Calculated properties

ωB97X-D3(BJ) predicts that gaseous SH(NEtMe) (name: (ethylmethylamido)hydridosulfur) has a S–H interatomic distance (central atom to ligand) of 1.360 Å, an internuclear separation R(S–N) of 1.688 Å and a H–S–N angle of 101 °.